{"compound": "N_O near the a-Al2O3/a-InGaZnO4 interface", "system": "2.7 Å into the amorphous InGaZnO4 from interface 2", "method": "TASK", "remark": "one site in one model; shallow levels aren't counted; the defect moves or rebonds away from this site; includes a wider rearrangement of the stack; a more oxidized form may be more stable", "stable charge state q at E_F = E_V (amorphous InGaZnO4) [e]": 5}